{"formula": "cubic Ba2ZnTeO6", "sg": "Fm-3m", "xc": "DFT-PBEsol", "D_calc [g/cm^3]": 6.934, "mean nearest-neighbour (NN) spacing [angstrom]": 2.154, "unit-cell parameter a [angstrom]": 8.143, "avg. NN distance at the Te site (6 neighbors) [angstrom]": 1.952}
{"formula": "palladium", "xc": "DFT-PBEsol", "D_calc [g/cm^3]": 12.10, "mean nearest-neighbour (NN) spacing [angstrom]": 2.744, "unit-cell parameter a [angstrom]": 3.881, "shortest interatomic distance involving Pd [angstrom]": 2.744, "lab value": "density = 12 g/cm³ (cubic, 293 K), a = 3.89 Å (cubic)"}
{"formula": "Ti2SSe2Te", "sg": "P-3m1", "xc": "PBE+D3(BJ)", "D_calc [g/cm^3]": 5.339, "mean nearest-neighbour (NN) spacing [angstrom]": 2.545, "unit-cell parameter a [angstrom]": 3.456, "lattice parameter c [angstrom]": 24.85, "avg. NN distance at the Ti site (6 neighbors) [angstrom]": 2.583}
{"formula": "Fe3Ni", "sg": "Pm-3m", "xc": "DFT (LDA)", "remark": "doubtful", "D_calc [g/cm^3]": 9.665, "mean nearest-neighbour (NN) spacing [angstrom]": 2.395, "unit-cell parameter a [angstrom]": 3.387, "avg. NN distance at the Ni site (12 neighbors) [angstrom]": 2.395}
{"formula": "tetragonal Pb2HfSnO6", "sg": "P4/mmm", "xc": "DFT-PBE", "D_calc [g/cm^3]": 9.465, "mean nearest-neighbour (NN) spacing [angstrom]": 2.237, "unit-cell parameter a [angstrom]": 5.837, "lattice parameter c [angstrom]": 4.159, "avg. NN distance at the Sn site (6 neighbors) [angstrom]": 2.067}
{"formula": "cubic iron selenide", "sg": "Fm-3m", "xc": "DFT-PBE", "remark": "not the ground state", "D_calc [g/cm^3]": 6.534, "mean nearest-neighbour (NN) spacing [angstrom]": 2.578, "unit-cell parameter a [angstrom]": 5.156, "shortest interatomic distance involving Fe [angstrom]": 2.578, "lab value": "FeSe (P4/nmm): density = 6.7 g/cm³ (300 K)"}
{"formula": "monoclinic ZrPtS2Se2", "sg": "Pm", "xc": "PBE+D3(BJ)", "D_calc [g/cm^3]": 6.718, "mean nearest-neighbour (NN) spacing [angstrom]": 2.488, "unit-cell parameter a [angstrom]": 5.769, "lattice parameter b [angstrom]": 3.668, "lattice parameter c [angstrom]": 5.940, "conventional-cell β [deg]": 90.97}
{"formula": "Zn3GeO4", "sg": "Cm", "xc": "rev-vdW-DF2", "D_calc [g/cm^3]": 5.274, "mean nearest-neighbour (NN) spacing [angstrom]": 1.942, "unit-cell parameter a [angstrom]": 5.616, "lattice parameter b [angstrom]": 5.475, "lattice parameter c [angstrom]": 6.984, "conventional-cell β [deg]": 102.7}